Computed values

1. ruthenium (Ru) in P63/mmc, #194, slip by 1/3[-12-10] on the (10-10) plane, εzz = −3% (z ∥ plane normal), enthalpy at the corresponding fixed σzz: LDA on r²SCAN geometries (remark: not checked against measurements) unstable stacking energy, atoms relaxed laterally as well as along the fault normal 1605 mJ/m²
2. SiC in F-43m, slip by 1/6[11-2] on (111), in the glide set, under 3% tensile strain along the plane's normal, counting the work against that constant stress: LDA on r²SCAN geometries (remark: not checked against measurements) γus (normal relaxation only) 2784 mJ/m², γ-surface energy at the full slip vector, atoms relaxed only perpendicular to the slip plane -25.6 mJ/m²